Calculated properties

According to DFT-r2SCAN, the (11-20) face of WC-type tungsten mononitride (film 5.7 angstroms in thickness) (remark: doubtful) has a density of electronic states g(E) within roughly 0.2 eV on either side of the Fermi level of 0.216 states/eV per atom.

According to DFT (LDA), tetragonal Pt-Cu-Al compound PtCuAl4 in P4/mmm, tetragonal has a density of electronic states g(E) within roughly 0.2 eV on either side of the Fermi level of 0.343 states/eV per atom.

At the DFT (LDA) level, orthorhombic PdNiGeSi in Pmn2_1, orthorhombic shows a density of electronic states g(E) within roughly 0.2 eV on either side of the Fermi level of 0.257 states/eV per atom.

At the DFT-r2SCAN level, the (100) face of tetragonal lanthanum ruthenium silicide LaRu2Si2 in I4/mmm, tetragonal (film 6.3 angstroms in thickness) shows a density of electronic states g(E) within roughly 0.2 eV on either side of the Fermi level of 0.593 states/eV per atom.